Calculated properties

wolframite-type NbGaO4, molybdenum replacing niobium (Mo_Nb), substitution level 1/8 by hybrid DFT (HSE06) => lattice constant a 4.595 Å, lattice constant b 5.557 Å, lattice constant c 4.953 Å, mean distance from the doped site to its 6 nearest neighbours 1.968 Å, change in volume per atom -0.126 %
SnMgSb2 [I-42d], (110) face, thickness t = 4.6 Å by hybrid DFT (HSE06) => calculated band gap 1.39 eV
Sc3MoO6 [R-3], Hf substituting for Sc, 1 in 12 by r2SCAN+D3(BJ)-ATM (remark: doubtful: it includes the strain energy of another functional's geometry) => substitution energy 1.52 eV
CsIBr2 [R-3m], (10-10) face, thickness t = 3.7 Å by HSE12 (remark: doubtful: a label or description may not fit the structure that was computed) => calculated smallest direct gap 4.059 eV
VLiO2 [I4_1/amd], neutral native oxygen interstitial (O_i), periodic cell with 32 atoms by DFT (PBEsol) (remark: doubtful: the cells may be in different spin or electronic states, so their differences needn't come from the stated change) => largest spin moment on one atom 1.147 μB
InSnAuSe3 [Cmcm] by DFT (r2SCAN) => hole mass (harmonic mean over directions) 0.347 m_e
NbOBr2 [C2], sheet, 1 layer by MACE-MPA-0+D3(BJ) (machine-learned potential) => cleavage energy 0.28 J/m²
HfNi3Zn2 [P-3m1], (10-10) surface, 10.8 Å film by hybrid DFT (HSE06) => density of states within about 0.2 eV of the Fermi level 0.394 states/eV per atom
MoW4S6Te4, phosphorus replacing sulfur (P_S) (site 2 of 6) in a sheet, substitution level 1/18 by hybrid DFT (HSE06) (remark: doubtful) => electron affinity 4.68 eV
Sn2Au3Sb2 [C2/m], (110) face, thickness t = 8.1 Å by vdW-DF3-opt1 => work function 4.57 eV
NiMoTi2 [P4/mmm] by DFT (r2SCAN) => lattice constant a 3.111 Å, lattice constant c 6.024 Å, density 7.130 g/cm³, mean distance to the nearest neighbour 2.662 Å, mean distance from Ni to its 8 nearest neighbours 2.659 Å
Sb4O2S2TeSe [Cm] by r2SCAN+D3(BJ) => bulk modulus 27 GPa
ZrMoAl6 [P4/mmm], Y substituting for Zr, 1 in 4 by PET-OMAD-S (machine-learned potential) => substitution energy 0.97 eV
CoHfSi [Pnma], tungsten replacing hafnium (W_Hf), 25% W doping by optPBE-vdW => density of states within about 0.4 eV of the Fermi level 0.638 states/eV per atom
HgZn3Se4 [P3m1], Li substituting for Hg, 1 in 4 by hybrid DFT (HSE06) => substitution energy -0.94 eV
Cd4ZnS4Te [R3m], Au substituting for Cd (site 4 of 4), 1 in 16 by DFT (r2SCAN) => calculated widest gap near the Fermi level 0.532 eV, calculated gap between filled and empty levels 0.000 eV
MoZn3 [Pm-3m], (111) surface, 8.8 Å film by DFT (PBEsol) => surface energy 2.04 J/m²
Hg2CdS3 [Cc] by hybrid DFT (HSE06) => volume 25.8 Å³ per atom
Cu8P [I4/mmm] by DFT (PBEsol) (remark: without LO-TO splitting) => highest zone-center phonon 235 cm⁻¹
Y2Sc2Ge2N [I4/mmm], neutral Y-on-Sc antisite, 35-atom cell by r2SCAN+SOC => density of states within about 0.4 eV of the Fermi level 0.601 states/eV per atom
Ti3B3N [Cmcm], (001) surface, 4.5 Å film by HISS => calculated band gap 0.00 eV
Cu3Co3Ti2 [Fmmm] by DFT (r2SCAN) (remark: doubtful: the cell and its end members may not have kept one structure) => energy of mixing from TiCu3 and TiCo3 in the Pm-3m structure -58.11 meV/atom
Y4SiSeS2 [P2/m], neutral sulfur vacancy defect (Vac_S) (site 1 of 2), periodic cell with 32 atoms by DFT (r2SCAN) => mean outward shift of the defect site's first shell of neighbours 0.022 Å, largest shift of a host atom 0.042 Å
AlZnCa4 [P4/mmm] by DFT (PBEsol) => calculated band gap 0.00 eV